YSbS3 (space group P2_1/m), (010) surface plane, 6.1 Å thick film / HISS / CBM depth below vacuum: 4.13 eV
HgZn2SSe2 (space group Imm2), (010) surface plane, 8.1 Å thick film / DFT (r2SCAN) / CBM depth below vacuum: 4.22 eV
SrSn2Te3 (space group Immm), (010) surface plane, 9.6 Å thick film / DFT-LDA / CBM depth below vacuum: 3.64 eV
PtSe2Br2 (space group C2/m), 2D form, 1 ML / HSE06+D3 / CBM depth below vacuum: 5.15 eV
Sn2Ge2S3Se5 (space group Pm), 2D form, 3 ML / MVS (remark: doubtful) / CBM depth below vacuum: 5.69 eV
HgTeSe2 (space group C2/m), 2D form, 1 ML / HSE06+D3 / CBM depth below vacuum: 3.64 eV
LiLuTe2 (space group R-3m), (11-20) surface plane, 10.5 Å thick film / HISS+SOC / CBM depth below vacuum: 3.36 eV
AgInGeO4 (space group I-4), (100) surface plane, 5.4 Å thick film / DFT (PBEsol) / CBM depth below vacuum: 5.70 eV
Mg2Ta2O7 (space group P-1), (010) surface, 10.3 Å film / hybrid DFT (HSE06) / CBM depth below vacuum: 2.02 eV
BaScTe3 (space group C2/m), (110) surface plane, 11.0 Å thick film / WC / CBM depth below vacuum: 2.74 eV
wurtzite CdTe (space group P63mc), (10-10) surface, 4.0 Å film / DFT (PBEsol) / CBM depth below vacuum: 3.55 eV; vs experiment: CdTe (cubic, F-43m): electron affinity = 4.4 eV
Cd2SeTe (space group I-42d), (110) surface, 8.9 Å film / TASK / CBM depth below vacuum: 3.24 eV